Simulation summary

Ga₃InBNP₄ (Cm)
functional: OFR2
remark: doubtful: it includes the strain energy of another functional's geometry
E_mix (ref. Ga₄BNP₄ and In₄BNP₄, both Cm): 15.14 meV/atom